Computed values

With PBE, we obtain for Ba2RuTaO6 [No. 123] a density of states within about 0.2 eV of the Fermi level of 0.262 states/eV per atom, a spin polarisation near the Fermi level of -40.95 % and a largest spin moment on one atom of 0.614 μB.
Calculations on Ga7P4As2Sb [R3m] (+0.75% uniaxial strain along [0001]) with PET-OMAD-S+D3(BJ) (machine-learned potential) yield an energy relative to the unstrained cell of 0.515 meV/atom and a uniaxial stress, positive in tension of 0.994 GPa.